Calculated properties

With WC, we obtain for a (010)-oriented surface of Ag2HgGeSSe3 (Cm) (film 16.6 angstroms in thickness) an electron affinity of 5.07 eV.
With r2SCAN+D3(BJ)+SOC, we obtain for Cs3IrH6 (Fm-3m) a volume of 18.4 Å³ per atom.
Calculations on intermetallic Fe4Pt5Ni (P4/mmm) with DFT-PBEsol yield a volume of 13.3 Å³ per atom.
With r2SCAN+rVV10, we obtain for CsRbCa2As2 (P4mm) an onset of strong absorption (10 per μm) of 2.506 eV, a reflectance at 589 nm of 24.52 %, a refractive index at 589 nm of 2.961, an extinction coefficient at 589 nm of 0.027, a refractive index at 193 nm of 1.050 and an extinction coefficient at 193 nm of 0.984.
With DFT-r2SCAN, we obtain for bromine substituting for oxygen (Br_O) (2-fold site) in InVO4-V (1 of 16 replaced) a substitution energy of 2.77 eV.
Calculations on Ta3Zn2N (P4132) with DFT-PBEsol yield a shear modulus (Hill average) of 131.8 GPa, a Young's modulus (Hill average) of 330.8 GPa, an elastic constant C11 of 383.6 GPa, an elastic constant C12 of 146.2 GPa, an elastic constant C44 of 141.2 GPa and a Poisson's ratio (Hill average) of 0.255.
Calculations on a neutral chromium-site vacancy (VCr) in Cr3Se8 (chromium selenide) (R-3) (33-site supercell) with DFT-HSE06 yield a net spin moment of the cell of 24 μB and a largest spin moment on one atom of 3.138 μB.
Calculations on a (11-20)-oriented surface of CsPtF6 (cesium platinum fluoride) (R-3m) (film 12.0 angstroms in thickness) with BLYP yield a work function of 7.46 eV.
Calculations on Sc5TiAs6 (C2/m) with DFT-PBEsol (remark: without LO-TO splitting) yield a highest zone-center phonon of 281 cm⁻¹.
Calculations on the (110) surface of La5AgZn4 (P4/mmm) (7.9 Å film) with HSE12s (remark: doubtful: the cells may differ in a second way, such as a distortion that only some of them made, so their differences needn't come from the stated change) yield a density of states within about 0.2 eV of the Fermi level of 0.765 states/eV per atom.
With vdW-DF-C09, we obtain for a (100)-oriented surface of Sc4CNO2 (I4/mmm) (film 4.5 angstroms in thickness) (remark: doubtful: it includes the strain energy of another functional's geometry) a surface energy of 1.63 J/m².
With SCAN, we obtain for Na3Ba2CaSb2Bi (Amm2) (remark: doubtful: it includes the strain energy of another functional's geometry) an energy of mixing from Na3Ba3Sb2Bi and Na3Ca3Sb2Bi in the P-62m structure of 4.382 meV/atom.
With r2SCAN+D3(BJ), we obtain for a (110)-oriented surface of SrLa4Se5 (strontium lanthanum selenide) (I4/mmm) (film 12.1 angstroms in thickness) a work function of 2.30 eV.
Calculations on a neutral tellurium-site vacancy (VTe) (6-fold site) in PdSnTe4 (palladium tin telluride) (P2/m) (pure-element reservoirs, 24-atom supercell) with PET-OMAD-S (machine-learned potential) yield a formation energy of 0.93 eV.
With SG4, we obtain for a (311)-oriented surface of L12 Pt3In (Pm-3m) (film 3.6 angstroms in thickness) a density of states within about 0.2 eV of the Fermi level of 0.833 states/eV per atom.
Calculations on a (11-20)-oriented surface of BaNiGe2 (barium nickel germanide) (R-3m) (film 6.1 angstroms in thickness) with DFT-HSE06 yield a work function of 3.11 eV.